Computed values

## trigonal ordered HgS0.875Se0.125 (No. 156)
PET-MAD-S 1.6 (machine-learned potential) results
bulk modulus: 53 GPa

## triclinic Ag2BaHfS3Se (No. 1)
PET-OMat-S+D3(BJ) (machine-learned potential) results
bulk modulus: 38 GPa

## monoclinic AgCsO3Sn2 (No. 5)
GGA-PBEsol results
bulk modulus: 18 GPa

## monoclinic Hg4Mg2SSe5 (No. 8)
GGA-PBEsol results
bulk modulus: 51 GPa